Calculated properties

DFT (r2SCAN) predicts that cubic ZrCu2Zn (space group Fm-3m, no. 225) has a net spin moment of 0.00 μB per atom.